First-principles data

Calculations on a gallium-on-tin substitution (Ga_Sn) in SnTaS3Se in Pm, monoclinic (1 in 4) with r2SCAN+D3(BJ) yield a density of states within about 0.4 eV of the Fermi level of 0.289 states/eV per atom.
With PBE, we obtain for a neutral O vacancy in a sheet of CaH2O2 (35-atom cell, from the pure elements) a formation energy of 4.05 eV.
Calculations on a cadmium-on-indium substitution (Cd_In) in Cu3Au-type InPt3 (1 in 8) with optB88-vdW (remark: doubtful: it includes the strain energy of another functional's geometry) yield a substitution energy of 0.69 eV.
Calculations on a vanadium-on-titanium substitution in MnTi3O8 in P6_3mc, hexagonal (1 in 6) with B3LYP yield a calculated gap between filled and empty levels of 2.176 eV, a net spin moment of the cell of 7 μB and a largest spin moment on one atom of 2.995 μB.
Calculations on the (100) facet of GeSc2Te4 in I-4m2, tetragonal (5.9 Å film) with LDA (remark: doubtful: it includes the strain energy of another functional's geometry) yield a surface energy of 0.32 J/m².
With PBEsol+U, we obtain for the neutral oxygen vacancy (V_O) (site 3 of 3) in TiSr2O4 in Immm, orthorhombic (under -0.75% of biaxial strain in the (100) plane, 35-atom cell) a net spin moment of the cell of 2 μB and a largest spin moment on one atom of 0.432 μB.
With PBEsol, we obtain for a freestanding sheet of WNbTe3S a mean distance to the nearest neighbour of 2.578 Å, a height between the outermost atoms of 3.886 Å, a lattice constant a of 3.346 Å, a lattice constant b of 6.013 Å, a mean distance from S to its 3 nearest neighbours of 2.404 Å and a mean distance from Te to its 3 nearest neighbours of 2.763 Å.
Calculations on a freestanding sheet of AlCl3 in C2/m, monoclinic (1 layer) with PBE+D3(BJ) (remark: doubtful) yield a hole mass (harmonic mean over directions) of 1.970 m_e.